Task: estimate the r2SCAN+D3(BJ)-ATM result for tetragonal Pd4Ag3Te (space group I4/mmm).
Answer: average DOS within approximately ±0.4 eV of the Fermi level 0.417 states/eV per atom

Task: estimate the HSE03 result for orthorhombic pentaniobium trisilicide (space group Fmmm).
Answer: average DOS within approximately ±0.4 eV of the Fermi level 0.335 states/eV per atom

Q: What does PBEsol give for a Na-for-In substitution in NaCl-type indium arsenide (1 in every 16 substituted)?
A: The average DOS within approximately ±0.4 eV of the Fermi level is 0.541 states/eV per atom.

Q: What does HISS give for a Zr-for-Sn substitution in cubic Ba2SnBiO6 (space group Fm-3m) (1 in every 4 substituted)?
A: The average DOS within approximately ±0.4 eV of the Fermi level is 0.150 states/eV per atom.